Calculated properties

| formula | space group | case | functional | remark | energy of substitution [eV] |
|---|---|---|---|---|---|
| wurtzite-stannite CdCu2GeS4 | - | Cl_S center (site 2 of 3), substituted fraction x = 1/16 | PW91 | doubtful: it includes the strain energy of another functional's geometry | 0.3 |
| Al2Ta3Ti3C4 | P3m1, #156 | Hf_Ti center (site 3 of 3), substituted fraction x = 1/12 | MACE-MPA-0 (machine-learned potential) | - | 0.1 |
| AlIn5P6 | Pm, #6 | As_P center (site 3 of 6), substituted fraction x = 1/12 | PET-MAD-S 1.6 (machine-learned potential) | - | 0.0 |
| In3GaAlSb5 | R3m | Pb substituting for In (site 2 of 3), 1 in 12 | r2SCAN meta-GGA | - | 1.1 |